O vacancy with added F near the interface of monoclinic HfO2(001) on amorphous SiO2, defect depth 0.7 Å from interface 1, host m-HfO2 by r2SCAN (remark: one site in one model; a metastable level in HSE06; its rebonding leaves an atom further out short of a bond; the same calculation in HSE06 missed its lab check) => transition level above valence band of monoclinic HfO2 (+1/0) 4.13 eV, transition level above valence band of monoclinic HfO2 (0/-1) 3.85 eV